HSE06 on r2SCAN geometries run on amorphous Ga2O3 (a-Ga2O3), O atom (bonded to 3 Ga; 3.22 Å from the defect) at an O vacancy holding one H (charge -1; as H on metal; the missing O was bonded to 3 Ga; nearest metals Ga at 1.5 Å, Ga at 1.7 Å, Ga at 2.2 Å, Ga at 2.9 Å and Ga at 3.4 Å) (remark: such values missed their lab check; a learned potential made the glass; metals trap two of the electrons, and in HSE06 such forms are almost never as stable as charge +1; includes a lasting rearrangement of the glass) finished: ¹⁷O quadrupole coupling constant (C_Q) = 6.22 MHz
LAK on r2SCAN geometries run on amorphous InGaZnO4 (a-InGaZnO4), O atom (bonded to 1 Ga and 2 Zn at 1.79 to 1.93 Å), defect-free, quenched sample 5 (remark: such values missed their lab check; a learned potential made the glass) finished: ¹⁷O quadrupole coupling constant (C_Q) = 3.74 MHz
LAK on r2SCAN geometries run on indium zinc oxide (amorphous, 1 In per 2 Zn), O atom (bonded to 2 In and 2 Zn; 2.67 Å from the defect) at an O vacancy holding one H (charge -1; as H on metal; the missing O was bonded to 1 In and 2 Zn; nearest metals Zn at 1.8 Å, Zn at 2.0 Å, In at 2.2 Å, In at 3.2 Å and Zn at 3.3 Å) (remark: such values missed their lab check; a learned potential made the glass; it may ionize in a larger cell; metals trap two of the electrons, and in HSE06 such forms are almost never as stable as charge +1) finished: ¹⁷O quadrupole coupling constant (C_Q) = 2.00 MHz
r2SCAN meta-GGA run on indium gallium oxide (amorphous, 1 In per 5 Ga), O atom (bonded to 3 Ga; 3.47 Å from the defect) at interstitial H (charge -1; as H on metal; nearest metals Ga at 1.6 Å, Ga at 2.6 Å, Ga at 3.1 Å, Ga at 3.2 Å and Ga at 3.3 Å) (remark: such values missed their lab check; a learned potential made the glass; usually not the lowest form at this charge) finished: ¹⁷O quadrupole coupling constant (C_Q) = -4.40 MHz, electric-field-gradient (EFG) asymmetry η = 0.88
r2SCAN meta-GGA run on non-crystalline In–Ga–Zn oxide with [In]:[Ga]:[Zn] = 1:1:4, O atom (bonded to 1 In, 1 Ga and 1 Zn at 1.87 to 2.10 Å), defect-free, quenched sample 1 (remark: such values missed their lab check; a learned potential made the glass) finished: ¹⁷O quadrupole coupling constant (C_Q) = 5.41 MHz, electric-field-gradient (EFG) asymmetry η = 0.03
r2SCAN with semicore states run on non-crystalline In–Ga–Zn oxide with [In]:[Ga]:[Zn] = 1:1:2, O atom (bonded to 2 Ga and 1 Zn at 1.84 to 2.00 Å) (the higher in coupling of 2 such), defect-free, quenched sample 5 (remark: such values missed their lab check; a learned potential made the glass) finished: ¹⁷O quadrupole coupling constant (C_Q) = 5.61 MHz
HSE06 on r2SCAN geometries run on amorphous In-Ga-Zn oxide (In:Ga:Zn = 4:2:3), O atom (bonded to 2 In, 1 Ga and 1 Zn; 3.46 Å from the defect) at an O vacancy (charge +2; the missing O was bonded to 3 In; nearest metals In at 2.3 Å, In at 2.4 Å, In at 2.7 Å, Ga at 3.0 Å and Zn at 3.1 Å) (remark: such values missed their lab check; a learned potential made the glass; includes a lasting rearrangement of the glass) finished: ¹⁷O quadrupole coupling constant (C_Q) = -3.11 MHz
LAK on r2SCAN geometries run on indium zinc oxide (amorphous, 5 In per 1 Zn), O atom (bonded to 3 In and 1 Zn; 2.96 Å from the defect) at interstitial H (charge -1; as H on metal; nearest metals In at 1.9 Å, In at 2.0 Å, In at 2.7 Å, In at 2.9 Å and In at 3.4 Å) (remark: such values missed their lab check; a learned potential made the glass; usually not the lowest form at this charge; includes a lasting rearrangement of the glass) finished: ¹⁷O quadrupole coupling constant (C_Q) = -2.06 MHz
r2SCAN meta-GGA run on amorphous In2O3 (a-In2O3), O atom (bonded to 4 In; to 3 In without the defect; 2.66 Å from the defect) at an O vacancy holding one H (charge +1; as H on metal; the missing O was bonded to 3 In; nearest metals In at 1.6 Å, In at 2.2 Å, In at 2.4 Å, In at 3.1 Å and In at 3.8 Å) (remark: such values missed their lab check; a learned potential made the glass; includes a lasting rearrangement of the glass) finished: ¹⁷O quadrupole coupling constant (C_Q) = 4.17 MHz, electric-field-gradient (EFG) asymmetry η = 0.22
HSE06 on r2SCAN geometries run on amorphous In-Zn oxide (In:Zn = 1:1), O atom (bonded to 4 In; 3.49 Å from the defect) at interstitial H (charge -1; as H on metal; nearest metals In at 1.8 Å, Zn at 2.3 Å, Zn at 2.6 Å, Zn at 2.7 Å and In at 3.2 Å) (remark: such values missed their lab check; a learned potential made the glass; usually not the lowest form at this charge; the sign means little, as η is near 1) finished: ¹⁷O quadrupole coupling constant (C_Q) = 1.02 MHz
r2SCAN meta-GGA run on non-crystalline In–Ga–Zn oxide with [In]:[Ga]:[Zn] = 2:2:1, O atom (bonded to 1 In, 1 Ga and 2 Zn at 1.90 to 2.26 Å), defect-free, quenched sample 1 (remark: such values missed their lab check; a learned potential made the glass; the sign means little, as η is near 1) finished: ¹⁷O quadrupole coupling constant (C_Q) = -2.27 MHz, electric-field-gradient (EFG) asymmetry η = 0.97
r2SCAN meta-GGA run on indium gallium oxide (amorphous, 3 In per 1 Ga), O atom (bonded to 4 In; 3.27 Å from the defect) at interstitial H (charge +1; as a hydroxyl; nearest metals Ga at 2.3 Å, In at 2.6 Å, In at 2.8 Å, In at 3.0 Å and In at 3.0 Å) (remark: such values missed their lab check; a learned potential made the glass) finished: ¹⁷O quadrupole coupling constant (C_Q) = 0.63 MHz, electric-field-gradient (EFG) asymmetry η = 0.38
HSE06 on r2SCAN geometries run on gallium zinc oxide (amorphous, 2 Ga per 1 Zn), O atom (bonded to 3 Ga; 3.27 Å from the defect) at interstitial H (charge +1; as a hydroxyl; nearest metals Ga at 2.4 Å, Ga at 2.5 Å, Zn at 2.8 Å, Zn at 2.9 Å and Zn at 3.3 Å) (remark: such values missed their lab check; a learned potential made the glass; includes a lasting rearrangement of the glass) finished: ¹⁷O quadrupole coupling constant (C_Q) = 5.33 MHz
HSE06 on r2SCAN geometries run on non-crystalline In–Ga–Zn oxide with [In]:[Ga]:[Zn] = 2:1:2, O atom (bonded to 2 In and 1 Ga; 3.39 Å from the defect) at an O vacancy holding one H (charge -1; as H on metal; the missing O was bonded to 1 In, 1 Ga and 1 Zn; nearest metals Ga at 1.9 Å, Zn at 1.9 Å, In at 2.2 Å, In at 3.5 Å and Ga at 3.5 Å) (remark: such values missed their lab check; a learned potential made the glass; it may ionize in a larger cell; metals trap two of the electrons, and in HSE06 such forms are almost never as stable as charge +1) finished: ¹⁷O quadrupole coupling constant (C_Q) = 5.81 MHz
LAK on r2SCAN geometries run on non-crystalline In–Ga–Zn oxide with [In]:[Ga]:[Zn] = 3:1:2, O atom (bonded to 2 In, 1 Ga and 1 Zn; 2.53 Å from the defect) at an O vacancy holding one H (charge +1; as H on metal; the missing O was bonded to 2 In, 1 Ga and 1 Zn; nearest metals In at 2.0 Å, In at 2.2 Å, Ga at 2.3 Å, Zn at 2.9 Å and Ga at 3.3 Å) (remark: such values missed their lab check; a learned potential made the glass) finished: ¹⁷O quadrupole coupling constant (C_Q) = -2.07 MHz
HSE06 on r2SCAN geometries run on non-crystalline In–Ga–Zn oxide with [In]:[Ga]:[Zn] = 1:3:2, O atom (bonded to 3 Ga; to 3 Ga and 1 Zn without the defect; 2.71 Å from the defect) at an O vacancy holding one H (charge -1; as H on metal; the missing O was bonded to 3 Ga and 1 Zn; nearest metals Ga at 2.0 Å, Ga at 2.2 Å, Ga at 2.4 Å, Zn at 2.4 Å and Ga at 3.0 Å) (remark: such values missed their lab check; a learned potential made the glass; it may ionize in a larger cell; metals trap two of the electrons, and in HSE06 such forms are almost never as stable as charge +1; includes a lasting rearrangement of the glass; the sign means little, as η is near 1) finished: ¹⁷O quadrupole coupling constant (C_Q) = 3.60 MHz
LAK on r2SCAN geometries run on indium gallium oxide (amorphous, 1 In per 2 Ga), O atom (bonded to 2 In and 1 Ga; 3.94 Å from the defect) at interstitial H (charge +1; as a hydroxyl; nearest metals Ga at 2.4 Å, In at 2.5 Å, Ga at 2.6 Å, In at 2.7 Å and Ga at 2.8 Å) (remark: such values missed their lab check; a learned potential made the glass) finished: ¹⁷O quadrupole coupling constant (C_Q) = 5.03 MHz
HSE06 on r2SCAN geometries run on amorphous In-Ga-Zn oxide (In:Ga:Zn = 3:2:1), O atom (bonded to 2 In and 1 Ga; 3.97 Å from the defect) at interstitial H (charge +1; as a hydroxyl; nearest metals Ga at 2.4 Å, In at 2.6 Å, In at 2.9 Å, In at 2.9 Å and In at 3.1 Å) (remark: such values missed their lab check; a learned potential made the glass; includes a lasting rearrangement of the glass) finished: ¹⁷O quadrupole coupling constant (C_Q) = 5.29 MHz
r2SCAN with semicore states run on amorphous In-Ga-Zn oxide (In:Ga:Zn = 5:1:3), O atom (bonded to 2 In and 2 Zn at 1.94 to 2.40 Å), defect-free, quenched sample 3 (remark: such values missed their lab check; a learned potential made the glass) finished: ¹⁷O quadrupole coupling constant (C_Q) = -1.57 MHz
HSE06 on r2SCAN geometries run on non-crystalline In–Ga–Zn oxide with [In]:[Ga]:[Zn] = 1:2:1, O atom (bonded to 1 In, 1 Ga and 1 Zn; 2.76 Å from the defect) at an O vacancy (charge 0; the missing O was bonded to 3 In; nearest metals In at 1.8 Å, In at 2.0 Å, In at 2.6 Å, Ga at 3.4 Å and Ga at 4.0 Å) (remark: such values missed their lab check; a learned potential made the glass; includes a lasting rearrangement of the glass) finished: ¹⁷O quadrupole coupling constant (C_Q) = 6.35 MHz
r2SCAN with semicore states run on non-crystalline In–Ga–Zn oxide with [In]:[Ga]:[Zn] = 5:1:6, O atom (bonded to 2 In and 1 Ga at 1.84 to 2.14 Å), defect-free, quenched sample 4 (remark: such values missed their lab check; a learned potential made the glass) finished: ¹⁷O quadrupole coupling constant (C_Q) = 4.81 MHz
HSE06 on r2SCAN geometries run on non-crystalline In–Ga–Zn oxide with [In]:[Ga]:[Zn] = 2:1:1, O atom (bonded to 2 In and 1 Ga at 1.82 to 2.12 Å), defect-free, quenched sample 7 (remark: such values missed their lab check; a learned potential made the glass; the sign means little, as η is near 1) finished: ¹⁷O quadrupole coupling constant (C_Q) = -3.49 MHz
r2SCAN meta-GGA run on amorphous In-Ga oxide (In:Ga = 1:1), O atom (bonded to 1 In and 2 Ga; 2.98 Å from the defect) at an O vacancy (charge +2; the missing O was bonded to 1 In and 3 Ga; nearest metals In at 2.0 Å, Ga at 2.3 Å, Ga at 2.5 Å, Ga at 2.6 Å and Ga at 2.9 Å) (remark: such values missed their lab check; a learned potential made the glass) finished: ¹⁷O quadrupole coupling constant (C_Q) = 5.42 MHz, electric-field-gradient (EFG) asymmetry η = 0.31
HSE06 on r2SCAN geometries run on amorphous Ga-Zn oxide (Ga:Zn = 1:2), O atom (bonded to 4 Zn; 2.86 Å from the defect) at an O vacancy holding two H (charge 0; as two H on metals; the missing O was bonded to 1 Ga and 3 Zn; nearest metals Zn at 1.6 Å, Ga at 1.9 Å, Zn at 1.9 Å, Zn at 3.0 Å and Zn at 3.2 Å) (remark: such values missed their lab check; a learned potential made the glass) finished: ¹⁷O quadrupole coupling constant (C_Q) = 1.74 MHz